clean, unfunctionalized surface of amorphous HfO2, (1-ethyl-1,4-cyclohexadiene)(ethylbenzene)ruthenium adsorbed, 1.19 nm² cell / rev-vdW-DF2//r2SCAN+rVV10 (remark: this method missed its lab check on desorption; one patch of a glass that a learned potential made) / non-dissociative adsorption energy (negative if bound): -1.41 eV